CaAg<sub>2</sub>SnSe<sub>4</sub> (I-4) was studied in HSE (remark: doubtful: it includes the strain energy of another functional's geometry), where its ΔH<sub>f</sub> equals -0.73 eV atom⁻¹.

Within PET-MAD-S 1.6 (machine-learned potential), ordered CdSe<sub>0.5</sub>Te<sub>0.5</sub> (R-3m) is found to have a ΔH<sub>f</sub> of -0.52 eV atom⁻¹.

RhSi<sub>2</sub> (Fm-3m) was studied in vdW-DF2, where its ΔH<sub>f</sub> equals -0.18 eV atom⁻¹.

Within MS-PBEl, SrHg<sub>2</sub>Al<sub>2</sub> (I4/mmm) is found to have a ΔH<sub>f</sub> of -0.42 eV atom⁻¹.